Ga₃AlN₂P₂ (No. 38), neutral Al_Ga defect (site 2 of 2), 32-atom cell, from the pure elements by r2SCAN+rVV10+SOC -> ΔEf -1.08 eV